Simulation summary

* Al2SeS (R3m), sheet, 2 layers: PBEsol+D3 cleaving energy 0.32 J/m2
* monoclinic MoW3S8 (Cm, #8), two-dimensional (2D) nanosheet, thickness of 2 layers: MACE-MPA-0+D3(BJ) (machine-learned potential) cleaving energy 0.49 J/m2
* rhombohedral BiSbSTe2 (R3m, #160), two-dimensional (2D) nanosheet, thickness of 2 layers: PBE+D3(BJ) cleaving energy 0.53 J/m2
* rhombohedral molybdenum disulfide, two-dimensional (2D) nanosheet, thickness of 2 layers: PBE+D3(BJ) cleaving energy 0.55 J/m2
* brucite MgH2O2 (P-3m1), sheet, 1 layer: PBEsol+D3 cleaving energy 1.10 J/m2
* monoclinic MgCdCl4 (C2/m, #12), two-dimensional (2D) nanosheet, number of layers: 1: PBE+D3(BJ) cleaving energy 0.19 J/m2
* trigonal GaInSe2 (P-3m1, #164), two-dimensional (2D) nanosheet, thickness of 3 layers: PBE+D3(BJ) cleaving energy 0.30 J/m2
* hexagonal boron phosphide (P6_3/mmc, #194), two-dimensional (2D) nanosheet, number of layers: 1: rev-vdW-DF2 cleaving energy 0.36 J/m2
* orthorhombic boron nitride (Fmm2, #42), two-dimensional (2D) nanosheet, thickness of 5 layers: DFT (LDA) cleaving energy 0.26 J/m2
* rhombohedral InSbSeTe2 (R3m, #160), two-dimensional (2D) nanosheet, number of layers: 1: MACE-MPA-0+D3(BJ) (machine-learned potential) cleaving energy 0.47 J/m2
* Sn2MgO3 (Cmme), sheet, 2 layers: rev-vdW-DF2 cleaving energy 0.26 J/m2
* rhombohedral InBiSe3 (R3m, #160), two-dimensional (2D) nanosheet, thickness of 2 layers: MACE-MPA-0+D3(BJ) (machine-learned potential) cleaving energy 0.38 J/m2